DFT results

At the r²SCAN level, interstitial Cr in MoSi2 [I4/mmm] shows a Cr Bader charge of -0.59 e, an atomic magnetic moment of chromium of 0 μ_B, a defect relaxation volume of 20.9 Å³, a nearest Cr–Si separation of 2.14 Å and a nearest Cr–Mo separation of 2.31 Å.
According to r²SCAN ΔSCF on r²SCAN+rVV10 geometries, an O atom (bonded to Ru) of intact adsorbed RuO4 on bare In₀.₅Ga₀.₅As(110) surface (coverage = 0.69/nm2) (remark: not checked against measurements; the alloy is an ordered stand-in; a bond of the surface opens) has an initial-state contribution to the O 1s core-level shift relative to O bonded to Ru in gas-phase RuO₄ of -0.48 eV.
According to HSE06, a defect pair of a La atom occupying a Hf lattice site and a Ta atom occupying a Hf lattice site in polar orthorhombic HfO₂ [Pca2₁] (charge +1, spin 1/2, about C1 symmetry, nucleus: Ta with 7 O at 1.93 to 2.24 Å, part of the defect, 5.1 Å from the atom with the most spin) (remark: transition-metal guests' couplings missed their lab check; a lower, rearranged state exists; the electron may be partly the host's own; the isotropic part lacks core polarization; in a test radical the isotropic part was over 25% off the all-electron value) has a tantalum-181 axial hyperfine constant (A∥ − a)/2 of 0.14 MHz.
According to HSE06, Si on Al's site next to Zn on Al's site in alpha-Al2O3 [R-3c] (charge +1, spin 1/2, about C1 symmetry, nucleus: Al with 6 O at 1.85 to 1.97 Å, 1.86 Å from the atom with the most spin) (remark: the isotropic part lacks core polarization) has a smallest-magnitude principal component of A(²⁷Al) of -10.6 MHz, an intermediate-magnitude principal component of A(²⁷Al) of -10.7 MHz and a ²⁷Al principal hyperfine constant Aii (largest in magnitude) of -11.9 MHz.